Simulation summary

| formula | system | theory | conduction band minimum below the vacuum level [eV] | experiment |
|---|---|---|---|---|
| t-ZrO$_{2}$ | (100)-oriented surface, 5.4 Å thick | HSE06@PBE | 1.65 | ZrO2 (phase not stated): electron affinity 2.5 eV |